compound & space group & case & theory & remark & result \\
\hline
olivine MgFeSiO$_4$ & - & - & r2SCAN+U & - & cell volume per atom 10.7 Å³ per atom \\
Th-Ag-Zn compound Th$_2$AgZn$_3$ & Pmm2 & - & r2SCAN+rVV10 & - & magnetization M 0.00 μB/atom \\
Er-Ni-Al compound ErNiAl$_2$ & Cmcm & - & r²SCAN & - & bulk modulus 102 GPa \\
strontium gallium arsenide SrGaAs & Pnma & (210) facet & r²SCAN & on (210), next to As and Ga & final-state energy for H$_2$ dissociation onto adjacent sites (r2SCAN) -0.13 eV \\
titanium tungsten sulfide TiW$_7$S$_{16}$ & R3m & - & HSE06+D3 & - & D$_{calc}$ 7.67 g/cm3; energy relative to competing phases 54 meV atom⁻¹ \\
C15 NbCo2 & Fd-3m & - & r²SCAN & - & elongation of the Wulff shape 1; Wulff shape flatness 1; area-averaged γ of the equilibrium crystal shape (ECS) 2.74 J/m²; energy of formation of a 5 nm nanocrystal 0.202 eV/atom; Wulff crystal sphericity 0.98 \\
Mn-Fe-Ga compound Mn$_2$Fe$_3$Ga$_3$ & Pmmm & - & r²SCAN & - & maximum atomic magnetic moment μ$_{max}$ 3.29 μB; magnetic polarization J 0.00 T; magnitude of the spin polarization at the Fermi level 0.00 %; ferromagnetic stabilization energy relative to the lowest competing magnetic order -19 meV per magnetic atom \\
Ca$_{16}$TiGe$_{15}$O$_{48}$(10$\bar{1}$) surface & P$\bar{1}$ & - & r²SCAN & - & surface energy γ 1.34 J/m² \\
HP3-SiS$_2$ & - & - & r2SCAN+rVV10 & no self-trapped carrier was found & hole self-trapping energy 0.00 eV \\
Sc-Os-Ir compound Sc$_2$OsIr & Fm$\bar{3}$m & (110) facet & r²SCAN & - & surface energy γ 2.27 J/m² \\
IrNb15N16 & Cm & no spin & r²SCAN & - & cell volume per atom 10.7 Å³ per atom \\
Mg8Cd23GeSe32 & P-42m & - & HSEsol & - & calculated E$_g$ (with SOC) 1.10 eV; D$_{calc}$ 5.08 g/cm3; energy relative to competing phases 26 meV atom⁻¹ \\
titanium boride Ti$_3$B$_4$ & Immm & Be in dilute solid solution & r²SCAN & - & B-site substitutional solution enthalpy of Be 0.15 eV; ΔH$_{sol}$(Be on B site) at saturation 0.43 eV; Be_B defect relaxation volume ΔV$_{rel}$ 3.5 Å³ \\
FeSi$_{15}$(CN$_2$)$_8$N$_{16}$ & P1 & - & r²SCAN & - & bulk modulus 84 GPa \\
Zr-Au-Be compound Zr$_2$AuBe$_2$ & P4/mbm & (201) facet & r²SCAN & - & surface energy γ 2.09 J/m² \\
ordered Zr$_{0.875}$Ti$_{0.125}$V$_2$O$_7$ & R$\bar{3}$ & - & HSE & - & calculated E$_g$ (with SOC) 3.93 eV \\
CuAl2-type Ta2Ni & I4/mcm & (001) surface, no spin & r²SCAN & - & electron work function 4.33 eV \\
GdMnTeO$_6$ & C2/c & - & r²SCAN & - & cell volume per atom 12.7 Å³ per atom \\
ordered ZnSe$_{0.8}$S$_{0.2}$(101) surface & I$\bar{4}$m2 & - & r²SCAN & - & surface energy γ 0.53 J/m² \\
manganese iron germanide Mn$_3$FeGe$_2$ & Amm2 & - & r²SCAN & - & formation energy -0.09 eV/atom \\
HfZrN2 & R-3m & interstitial S & r²SCAN & - & M$_{tot}$(host cell + one S atom) − M$_{tot}$(host cell) 0.00 μB \\
thallium tin chloride Tl$_2$SnCl$_6$ & Fm$\bar{3}$m & - & r2SCAN+rVV10 & - & D$_{calc}$ 5.11 g/cm3; energy relative to competing phases -81 meV atom⁻¹; E$_{coh}$ 3.09 eV/atom \\
Cu$_{24}$Ta$_7$PSe$_{32}$ & P$\bar{4}$3m & - & r2SCANh & - & calculated E$_g$ 1.95 eV \\
lead zirconium oxide PbZrO$_4$ & P2/c & - & r2SCAN+rVV10 & - & bulk modulus 146 GPa \\
Zr$_3$GeN(130) surface & Cmcm & - & r²SCAN & - & electron work function 3.77 eV \\
aluminum zirconium nitride AlZr$_3$N$_2$ & P6$_3$/mmc & (10$\bar{1}$2) facet & r²SCAN & - & surface energy γ 1.87 J/m² \\
mercury tin arsenide HgSn$_2$As$_2$ & R$\bar{3}$m & - & r2SCAN+rVV10 & - & barrier height for layer gliding 5.97 meV Å⁻²; sliding energy barrier (higher value if there are two interlayer gaps) 5.97 meV Å⁻² \\
antiperovskite Mn$_3$InN(100) surface & Pm$\bar{3}$m & - & r²SCAN & - & surface energy γ 1.00 J/m² \\
ZrCu8Cd3 & R3m & - & r²SCAN & - & magnetization M 0.00 μB/atom \\
niobium ruthenium boride Nb$_2$RuB$_2$ & P4/mnc & interstitial Fe atom & r²SCAN & with one B atom pushed out of its site & excess volume of the cell with one added Fe atom over the pristine cell 15.1 Å³ \\
CeCuAsH(102) surface & P4/nmm & - & r²SCAN & - & electron work function 3.26 eV \\
CuAlSeS & Cc & - & r²SCAN & - & magnetization M 0.00 μB/atom \\